DFT results

- niobium-doped 2H-MoS2 (P63/mmc) at a doping concentration of 2.3×10²¹ cm⁻³ (12.5% of Mo sites), bulk layered crystal, periodic array of neutral dopants, at the undoped r2SCAN+rVV10 lattice: r2SCAN+rVV10 (remark: not checked against measurements) mean linear lattice strain if the cell were freed 0.089 %, lattice strain along c if the cell were freed -1.465 %, lattice strain perpendicular to c if the cell were freed 0.866 %, linear lattice strain per dopant density 0.39 Å³, theoretical change in the band gap from the dopants' lattice strain alone -0.094 eV
- one O2 molecule on free-standing pristine graphene, in its physisorption well: r2SCAN+rVV10 net spin moment 2 μB